{"formula": "TiAl2Si2", "sg": "P-3m1", "xc": "vdW-DF-cx", "remark": "doubtful: it includes the strain energy of another functional's geometry", "heat of formation [eV/atom]": -0.1}
{"formula": "MgCu2GeTe4", "sg": "I-42m", "xc": "HSE06", "heat of formation [eV/atom]": -0.4}
{"formula": "Ti2N2O", "sg": "Cmc21", "xc": "LDA", "heat of formation [eV/atom]": -2.0}
{"formula": "aluminum niobate (AlNbO4)", "sg": "I-4m2", "case": "Imm2 starting structure", "xc": "HSE06", "remark": "doubtful: it includes the strain energy of another functional's geometry", "heat of formation [eV/atom]": -2.9}